First-principles data

r2SCAN+rVV10 gives the (001) surface of TaSi2P4 in R3m an E_surf of 0.16 J/m². DFT (r2SCAN) predicts that a (11-2) slab of Ba2HgB2O6 in C2/c has an E_surf of 0.27 J/m². r2SCAN+rVV10 gives a (31-1) slab of SnCaTe2 in C2/m an E_surf of 0.36 J/m². DFT (r2SCAN) gives a (213) slab of lithium magnesium orthosilicate (Li2MgSiO4) in I-4 (remark: may be polar) an E_surf of 1.48 J/m². DFT (r2SCAN) gives the (100) surface of ZnAs6 in Cm an E_surf of 0.42 J/m². DFT (r2SCAN) predicts that the (100) surface of Ag6O8(SO4) in F-43m has an E_surf of 0.61 J/m². r2SCAN+rVV10 gives a (310) slab of PtBa4Sb2 in I-42d (remark: may be polar) an E_surf of 0.65 J/m². DFT-PBEsol predicts that the (01-18) surface of Y4SiSe3 in R-3m has an E_surf of 0.67 J/m². r2SCAN+rVV10 gives a (10-11) slab of Ag2Te3 in R-3m an E_surf of 0.46 J/m². DFT (r2SCAN) predicts that a (011) slab of BiMg2BaSb in Pnma has an E_surf of 0.56 J/m². r2SCAN+rVV10 gives a (061) slab of YGe2Si in Cmcm (remark: perhaps lowered by a distortion) an E_surf of 1.06 J/m². r2SCAN+rVV10 gives the (110) surface of NaNbSiO5 in P21/c (remark: perhaps lowered by a distortion) an E_surf of 1.21 J/m².